Calculations on Ag1 O8 S2 Sr1 in P-1, no. 2 with HSE06 yield a largest absolute integrated magnetization in any Ag atomic sphere of 0.57 Bohr magnetons.

With r2SCAN, we obtain for Cu2 Ge1 in P-62m, no. 189 an avg. Bader vol. (Cu) of 12.0 Å^3 and an avg. Bader vol. (Ge) of 15.4 Å^3.

Calculations on Br2 Cs2 F4 Os1 in Fmmm, no. 69 with r2SCAN+rVV10 yield a hole effective mass along the a axis of 2.0 m_e and a hole eff. mass (c direction) of 3.1 m_e.

Calculations on Ca1 Pd15 Y4 in P4/mmm, no. 123 with r2SCAN yield an interband ε_2 at 3 eV of 20 and an interband ε_2 at 5 eV of 9.7.

With r2SCAN, we obtain for Pt1 Rh2 Sn2 in Cmc21, no. 36 an unscreened free-carrier plasma energy ħω_p of 3.10 eV, a minimum Drude plasma frequency over polarization directions of 2.47 eV, a lowest plasmon excitation energy of 18.27 eV, a solar absorptance of an opaque sample of 46 %, a luminous transmittance T_lum for a 10 nm thin film of 25 % and a hyperbolic bandwidth of 0.00 eV.

With r2SCAN, we obtain for F6 Nb1 Sn1 in C2/m, no. 12 a VBM offset between the two spin channels of 2.82 eV and a conduction band edge splitting ΔE_c between spin channels of 0.41 eV.

With r2SCAN+rVV10, we obtain for S5 Se1 Ta2 W1 in Cm, no. 8 an E_f of -1.05 eV per atom.

Calculations on Mg1 Mn1 Se2 in P-4m2, no. 115 with r2SCAN+rVV10 yield a basal-plane hole effective mass of 3.5 m_e and a hole eff. mass (c direction) of 3.4 m_e.

Calculations on Ag1 Cu3 in C2/m, no. 12 with r2SCAN (remark: metallic, and in good metals electrons carry most of the heat) yield a bulk-to-shear modulus ratio of 3.65, a longitudinal speed of sound of 4.46 km s⁻¹, a transverse sound velocity of 2.00 km s⁻¹, a Debye-averaged speed of sound of 2.25 km s⁻¹, a θ_D of 286 K and a minimum lattice thermal conductivity of 0.85 W/m·K.

With r2SCAN+U, we obtain for Mg1 O4 V2 in I41/a, no. 88 an electron effective mass for density of states calculations of 9.7 m_e, an effective DOS N_c (T = 300 K) of 7.6e+20 cm^-3, an energy distance to the next-lowest conduction band with the same spin orientation of 0.00 eV, a hole effective mass m_p* of 5.2 m_e, a valence band DOS mass of 7.3 m_e and an effective density of states in the valence band at room temperature of 4.9e+20 cm^-3.

Calculations on β-germanium diselenide in P21/c, no. 14 with r2SCAN+rVV10 yield a K_0 of 14 GPa.

Calculations on Ni13Cu3 in Amm2 with r2SCAN yield a theoretical E_gap of 0.00 eV.

With r2SCAN, we obtain for Mg1 Na2 S4 Zr1 in P2/m, no. 10 an abs(C_Q) for Zr of 23.4 MHz and a highest Zr NQR frequency of 7.02 MHz.

Calculations on S4 Y2 Zn1 in Pnma, no. 62 with r2SCAN yield a V_zz at the Zn nucleus of -1.51 ×10²¹ V/m², an asymmetry parameter η of the Zn EFG tensor of 0.77, an abs(C_Q) for Zn of 4.46 MHz and a highest Zn NQR frequency of 1.23 MHz.

With r2SCAN+rVV10, we obtain for Ge1 Na1 S3 V1 in P21/m, no. 11 an atomic volume of 20.0 Å3/atom.

Calculations on B1 Co6 Sn2 in Fm-3m, no. 225 with r2SCAN yield a total magnetic moment per atom of 0.00 μ_B/atom.